Calculations on an O atom (bonded to 1 In, 1 Ga and 1 Zn; to 1 Ga and 2 Zn without the defect; 3.01 Å from the defect) at interstitial H (charge -1; as H on metal; nearest metals Zn at 1.6 Å, Zn at 1.7 Å, Ga at 3.7 Å, In at 3.8 Å and Zn at 3.9 Å) in InGaZnO4 (amorphous, low density, 4.75 g/cm³) with HSE06 on r2SCAN geometries (remark: such values missed their lab check; a learned potential made the glass; usually not the lowest form at this charge; includes a lasting rearrangement of the glass; the sign means little, as η is near 1) yield an electric quadrupole coupling constant C_Q of the O-17 nucleus of -4.34 MHz.